DFT results

tetragonal HfTiMoCu in P4mm, neutral vacant molybdenum site, 32-atom cell, from the pure elements / GGA-PBEsol / defect formation energy: 2.05 eV
trigonal HgZn<sub>2</sub>S<sub>2</sub>Se(11-20) surface in P3m1, 9.9 Å film / HISS+SOC (remark: doubtful: it includes the strain energy of another functional's geometry) / γ<sub>surf</sub>: 0.35 J/m²
triclinic Hf<sub>3</sub>V<sub>2</sub>Se<sub>10</sub> in P-1, sulfur-for-selenium substitution (site 4 of 5), 1 in 20 / rVV10 (remark: doubtful: the cells may differ in a second way, such as a distortion that only some of them made, so their differences needn't come from the stated change) / DOS near E<sub>F</sub> (about ±0.4 eV): 0.434 states/eV per atom / spin polarisation near the Fermi level: 64.97 % / net magnetic moment of the simulation cell (spin only): 4.497 μB / max. atomic spin moment m<sub>s</sub>: 1.294 μB
Y2Nb2C3 in C2/m, (001) surface, 10.9 Å film / MACE-MPA-0 (machine-learned potential) / γ<sub>surf</sub>: 1.51 J/m²
cubic nickel germanate in Fd-3m, arsenic-for-germanium substitution, 1 in 4 / TASK / net magnetic moment of the simulation cell (spin only): 15 μB / max. atomic spin moment m<sub>s</sub>: 1.650 μB
Ta15Ru in Pm-3m, neutral Ru-on-Ta antisite (site 4 of 4), 32-atom cell / r²SCAN / average outward displacement of the defect's nearest neighbors: -0.018 Å / maximum host-atom displacement Δr<sub>max</sub>: 0.086 Å
monoclinic Sb<sub>4</sub>STe<sub>5</sub> in Pm / PET-OMat-S+D3(BJ) (machine-learned potential) / bulk elastic modulus: 36 GPa
cubic cobalt aluminide(001) surface in P2<sub>1</sub>3, 4.5 Å film / GGA-PBEsol / work function Φ: 4.16 eV
hexagonal Ni<sub>2</sub>Mo<sub>3</sub>O<sub>8</sub> in P6<sub>3</sub>mc, niobium-for-molybdenum substitution, 1 in 6 / PBEsol+SOC / max. atomic spin moment m<sub>s</sub>: 1.438 μB / maximum magnitude of the site-projected orbital moment: 0.270 μB
tetragonal Pb<sub>4</sub>SnSSe<sub>4</sub>(100) surface in I4/m, 19.1 Å film / EV93 / electron affinity: 2.96 eV
monoclinic yttrium niobate, indium-for-niobium substitution, 1 in 4 / r²SCAN / energy of substitution: 8.88 eV
HP2-silicon disulfide / B3LYP / computed largest energy gap near the Fermi level: 4.382 eV / computed electronic gap between occupied and empty levels: 4.382 eV
orthorhombic In<sub>5</sub>GaAs<sub>4</sub>Sb<sub>2</sub> in Pmm2, tin-for-indium substitution (site 1 of 5), 1 in 10 / DFT-LDA / computed electronic gap between occupied and empty levels: 0.000 eV
Cr2MnZnF8 in C2/m, neutral F vacancy (next to 1 Cr and 1 Mn), 24-atom cell / r²SCAN (remark: not the ground state) / computed largest energy gap near the Fermi level: 0.921 eV / computed electronic gap between occupied and empty levels: 0.921 eV
BaSb2Al2O7 in R32 / r²SCAN / a: 5.458 Å / lattice parameter c: 24.00 Å
triclinic BaMg<sub>3</sub>Ga<sub>2</sub> in P-1, neutral vacant barium site, 36-atom cell / r2SCAN+D3(BJ)-ATM / DOS near E<sub>F</sub> (about ±0.4 eV): 0.476 states/eV per atom